formula, theory, interfacial spacing d [Å]
SrHfO3(001)/Ta(110) interface, r²SCAN+rVV10, 1.75
bixbyite-structured In2O3(110)/Ni(111) interface, r²SCAN+rVV10, 1.49